Computed values

Formula & Space group & Theory & Remark & Enthalpy of mixing ΔH$_{mix}$ from the R$\bar{3}$m end members CdCN$_{2}$ and SrCN$_{2}$ [meV per atom] \\
\hline
SrCdC$_{2}$N$_{4}$ & No. 10 & HSE & doubtful: it includes the strain energy of another functional's geometry & 21.27 \\